Calculated properties

At the DFT (r2SCAN) level, C2Hf2Ta in C2/c, No. 15 shows a particle elongation (Gibbs–Wulff construction) of 1.05, a Wulff shape flatness of 1.01, a proportion of the equilibrium particle surface occupied by the dominant facet type of 60.7 %, a ⟨γ⟩_Wulff of 2.18 J/m^2, a formation energy at a particle size of 5 nm of -0.547 eV/atom and a degree of sphericity of the equilibrium crystal habit of 0.84.

According to DFT (r2SCAN), the (100) surface plane of mullite-type Mn2O5Y has a surface energy of 1.22 J/m^2.

According to HSE06, as a correction to r2SCAN, the (11-22) surface plane of HfNdO6Sb in P312, No. 149 (remark: about 1.9 eV less on a face of like energy; 4f levels left out) has a HSE06 electron affinity of 2.50 eV and a HSE06 ionization potential of 7.74 eV.

According to DFT (r2SCAN), the (11-1) surface plane of MgP2 in C2/c, No. 15 has an ionization energy of 4.43 eV.

At the DFT (r2SCAN) level, NdRhZn in Pnma shows a density of 8.72 g/cm³, a decomposition energy (negative if stable) of -27 meV/atom and a N(EF) of 0.47 per eV per atom.

According to r2SCANh, Lu15O16Se8Y in Cm, No. 8 has a formation enthalpy of -3.39 eV/atom.

At the DFT (r2SCAN) level, Be4RuZn in F-43m, No. 216 shows a formation enthalpy of -0.21 eV/atom.

According to DFT (r2SCAN), the (210) surface of HfTaV4 in F-43m has a surface energy of 2.45 J/m^2.

According to r2SCAN+rVV10, Bi3S3Se in P21/m, No. 11 has a cell volume per atom of 28.1 Å^3/atom.

At the DFT (r2SCAN) level, PdRhO2 in R-3m shows a modulus of rigidity of 59 GPa and a tensile modulus of 162 GPa.

According to DFT (r2SCAN), the (150) surface plane of CGaTi3 in Cmcm, No. 63 has a WF of 3.76 eV.

At the r2SCAN+rVV10 level, Y4Cu2AuSb8 in I-42m shows a density of 7.59 g/cm³, a decomposition energy (negative if stable) of 33 meV/atom, a cohesive energy of 4.20 eV/atom and a N(EF) of 0.28 per eV per atom.

At the the study of a defect (r2SCAN+rVV10, against HSE06's band edges) level, a S substitutional on Si in Bi4Se7Si in P-3m1, No. 164 shows a formation energy of the defect with the Fermi level at mid-gap, under growth conditions that favour it of -0.43 eV.

At the a hydrogen-like model (on r2SCAN+rVV10's band mass) level, a P substitutional on Se in Ge4Se3Te in Pmn21, No. 31 (remark: a hydrogen-like estimate) shows a deepest defect level measured from the nearest band edge of 0.00 eV and a phosphorus acceptor ionization energy of 0.00 eV.

At the r2SCAN+rVV10 level, the (102) surface plane of Bi2SnZn in I-42d, No. 122 shows a surface energy of 0.55 J/m^2.

At the r2SCAN+rVV10 level, thiospinel NiRh2S4 shows a formation enthalpy of -0.60 eV/atom.

According to r2SCAN+rVV10, Cd2SSe in Pna21, No. 33 has a density of 5.23 g/cm³, a decomposition energy (negative if stable) of 2 meV/atom and a cohesive energy of 2.85 eV/atom.

At the DFT (r2SCAN) level, the (041) surface plane of FeMn2Sn3 in Cmmm, No. 65 shows a surface energy of 1.10 J/m^2.

At the r2SCANh level, BeCa8O16Zn7 in Cm, No. 8 shows a density of 4.66 g/cm³ and a decomposition energy (negative if stable) of 58 meV/atom.

According to r2SCAN+rVV10, parkerite-type Bi2Ni3S2 has a modulus of rigidity of 21 GPa and a tensile modulus of 58 GPa.

At the DFT (r2SCAN) level, AlBeH5 in P21, No. 4 shows an incompressibility of 32 GPa.

At the r2SCAN+rVV10 level, the (001) surface of CsAgSe4 in P212121 shows an ionization energy of 4.18 eV.

According to DFT (r2SCAN), the (100) surface of Ga4Al2O9 in C2/m has an adsorption energy of intact H2 (r²SCAN) of -0.05 eV.

At the DFT (r2SCAN) level, EuHfN2 in R-3m, No. 166 shows a density of 10.91 g/cm³, a decomposition energy (negative if stable) of -64 meV/atom, a cohesive energy of 6.29 eV/atom and a N(EF) of 0.56 per eV per atom.

According to r2SCAN+rVV10, Ag3Ge3P6Sn2 in I-43m, No. 217 has a modulus of rigidity of 38 GPa and a tensile modulus of 97 GPa.

At the r2SCAN+rVV10 level, a neutral Te vacancy in Ga2GeTe in I-42d shows a total magnetic moment change ΔM upon vacancy formation of 0.00 μB.

According to r2SCAN+D4, Nb3SiTe6 in Pnma (remark: the magnetic order is undecided) has a total magnetic moment per atom of 0.04 Bohr magnetons per atom.

At the DFT (r2SCAN) level, AlC8Si3Ti12 in P63/mmc, No. 194 shows a modulus of rigidity of 147 GPa and a tensile modulus of 349 GPa.

At the DFT (r2SCAN) level, Se at an interstitial site in Hf3N4Sc in Pm-3m, No. 221 (remark: with one N atom pushed out of its site) shows a V(host + one Se atom) − V(host) of 28.9 Å3.

According to hybrid DFT (HSE06), K3SbSe3 in P213, No. 198 has a computed min. direct gap of 3.15 eV and a computed band gap including spin-orbit coupling of 3.00 eV.

At the DFT (r2SCAN) level, a neutral La vacancy defect in perovskite LaLuO3 (lanthanum-rich environment) shows an E_form of 12.38 eV.

At the DFT (r2SCAN) level, Ba24Cr7WO48 in Cm shows a modulus of rigidity of 16 GPa and a tensile modulus of 41 GPa.